Calculated properties

| compound | symmetry | system | experiment | method | remark | result |
|---|---|---|---|---|---|---|
| ordered YRe$_{2}$Si$_{0.5}$Ge$_{0.5}$C | #38 | - | - | GGA-PBE | - | theoretical E$_{g}$ 0.00 eV |
| BN | #187 | 2D slab, 1 layer | - | SCAN | doubtful: it includes the strain energy of another functional's geometry | E$_{f}$ -1.43 eV/atom |
| BiSbTe$_{3}$ | #12 | 2D slab, 2 layers | - | rev-vdW-DF2 | - | ionisation energy 5.02 eV |
| ordered InP$_{0.5}$Sb$_{0.5}$ | #156 | $\mathrm{Cd_{In}}$ defect (next to 1 P and 3 Sb), 1 in 18 | - | GGA-PBEsol | - | length of lattice vector a 4.339 Å; c 7.271 Å; ⟨d$_{NN}$⟩ (dopant site, 4-fold coordination) 2.681 Å; relative change in volume per atom -0.549 % |
| Sc3Sb3Se2STe6 | - | sheet | - | GGA-PBE | doubtful: it includes the strain energy of another functional's geometry | alloy formation energy referenced to the corresponding ScSbSeTe$_{2}$ and ScSbSTe$_{2}$ sheets 0.216 meV per atom |
| ordered Ga$_{0.2}$Al$_{0.8}$Sb(100) slab | #44 | 8.7 Å film | - | r²SCAN | - | average nearest-neighbor distance 2.656 Å; film thickness t from the outermost nuclear positions 7.130 Å; min. internuclear distance 2.632 Å |
| FeLiSSe | #156 | - | - | PET-OMat-S (machine-learned potential) | without LO-TO splitting | ω$_{max}$(Γ) 331 cm^-1 |
| Cd$_{6}$S$_{4}$SeTe | #8 | - | - | PET-MAD-S 1.6 (machine-learned potential) | - | volume per atom 22.0 Å3/atom |
| AlN | - | $\mathrm{Mg_{Al}}$ defect, under -0.5% of biaxial strain in the (0001) plane, 1 in 18 | - | GGA-PBEsol | doubtful | net spin magnetic moment per cell 0.926 μB |
| Al$_{3}$As$_{2}$P(11$\bar{2}$0) slab | #156 | 5.9 Å film | - | vdW-DF-cx | - | theoretical E$_{g}$ 0.27 eV |
| ordered W$_{0.5}$Mo$_{0.5}$O$_{2}$ | #8 | - | - | PBEsol+U | doubtful | electron effective mass m* 0.61 m_e |
| ordered Cs$_{0.5}$Rb$_{0.5}$Br$_{0.5}$I$_{0.5}$ | #139 | - | - | PBE+D4 | - | directionally averaged hole effective mass (harmonic mean) 1.215 m_e; Voigt–Reuss–Hill shear modulus 7.09 GPa; E$_{Hill}$ 18.13 GPa; highest phonon frequency at q = 0 for the cell used in the calculation 82.84 cm^-1; enthalpy of mixing ΔH$_{mix}$ from the P4/mmm end members Cs$_{2}$BrI and Rb$_{2}$BrI 8.066 meV per atom; Poisson's ratio ν$_{H}$ in the Hill approximation 0.278 |
| K4Ta2Sb2O11N | P4mm | middle pair | - | r²SCAN | doubtful: it includes the strain energy of another functional's geometry | pair interaction energy E$_{int}$ (negative values indicate attraction) -0.679 eV |
| ordered CsPbBr$_{0.5}$Cl$_{2.5}$ | #139 | - | - | r²SCAN | - | electron effective mass m* 0.26 m_e |
| ordered In$_{0.6}$Ga$_{0.4}$P$_{0.2}$As$_{0.8}$(100) slab | #44 | 4.2 Å film | - | GGA-PBE | - | surface formation energy 0.39 J/m^2 |
| Cu(001) slab | - | 10.9 Å film | - | rVV10 | - | DOS near E$_{F}$ (about ±0.2 eV) 0.305 states/eV per atom |
| IrPt$_{4}$(001) slab | #87 | 3.9 Å film | - | DFT-LDA | - | DOS near E$_{F}$ (about ±0.2 eV) 1.602 states/eV per atom |
| Pd$_{3}$Si$_{2}$Ti$_{2}$ | #160 | $\mathrm{Ge_{Si}}$ defect (11-fold site), 25% Ge | - | revPBE | - | DOS near E$_{F}$ (about ±0.4 eV) 0.454 states/eV per atom |
| O$_{5}$Ta$_{2}$ | #59 | - | O5Ta2 (β, orthorhombic): formation enthalpy = -2045.3 kJ/mol | optB86b-vdW | doubtful: it includes the strain energy of another functional's geometry | E$_{f}$ -3.01 eV/atom |
| NiSeTe | #156 | $\mathrm{H_{i}}^{×}$ defect, 27-atom cell | - | optB88-vdW | - | DOS near E$_{F}$ (about ±0.4 eV) 0.466 states/eV per atom |
| As$_{2}$CdO$_{6}$(11$\bar{2}$0) slab | #162 | 9.8 Å film | - | GGA-PBEsol | - | ionisation energy 7.67 eV |
| wurtzite AlAs | P63mc | (11-20) surface, 10.0 Å film | AlAs (F-43m): ionisation energy = 6 eV | GGA-PBEsol | - | ionisation energy 5.47 eV |
| ordered Hf$_{0.5}$Zr$_{0.5}$As$_{2}$(100) slab | #31 | 7.3 Å film | - | GGA-PBE | - | work function 4.36 eV |
| cubic CZr | - | $\mathrm{Y_{Zr}}$ defect, 1 in 16 | - | DFT-LDA | doubtful: it includes the strain energy of another functional's geometry | substitution energy E$_{sub}$ 1.81 eV |